{"formula": "Al2Pt2Ca", "sg": "P4/nmm", "xc": "r2SCAN meta-GGA", "Drude plasma energy ħΩ_p [eV]": 4.08, "square root of the mean-square Fermi velocity [×10⁵ m/s]": 4.87, "ρ_0 × λ [×10⁻¹⁶ Ω m²]": 15.3, "min. plasma freq. [eV]": 3.33, "max. plasma freq. [eV]": 4.41, "resistivity × MFP along the best axis [×10⁻¹⁶ Ω m²]": 13.0}
{"formula": "Mn5FeP6O24", "sg": "P1", "xc": "r²SCAN+U", "formation energy per atom [eV atom⁻¹]": -2.27}